{"formula": "reaction GeF4(g) + e⁻ → GeF3(g) + F⁻(g)", "xc": "CCSD(T)//ωB97X-D3(BJ)", "remark": "not checked against measurements", "thermochemical reaction threshold ΔE(0 K) [eV]": 2.09}